Simulation summary

crystal  case  functional  calculated band gap [eV]
PtCdPb  slab cut parallel to the (110) plane, ca. 9 Å thick, outermost cadmium exchanged for mercury  PBE  0.00